Formula & Symmetry & Functional & Remark & Maximum zone-center phonon frequency (no LO-TO splitting) [cm-1] \\
\hline
trigonal Si$_{3}$GeSn$_{2}$ & P3m1 & SevenNet-l3i5 (machine-learned potential) & without LO-TO splitting & 412 \\
Zn3SeTe2 & P3m1 & PET-MAD-S 1.6 (machine-learned potential) & without LO-TO splitting & 214 \\
monoclinic LiAgSe (lithium silver selenide) & P2$_{1}$ & PBEsol & without LO-TO splitting & 347 \\
orthorhombic AuSn$_{2}$Sb$_{2}$ (gold tin antimonide) & Aea2 & PBEsol & without LO-TO splitting & 126 \\
orthorhombic ordered W$_{0.5}$Mo$_{0.5}$Si$_{2}$ & Cmmm & PBE & without LO-TO splitting & 427 \\
orthorhombic TiVSi$_{4}$ (titanium vanadium silicide) & Amm2 & MACE-MPA-0 (machine-learned potential) & without LO-TO splitting & 418 \\
monoclinic Zr$_{4}$CN$_{3}$ & C2/m & PET-OMat-S (machine-learned potential) & without LO-TO splitting & 579 \\
PtAgCu3 & R3m & SevenNet-0 (machine-learned potential) & without LO-TO splitting & 228 \\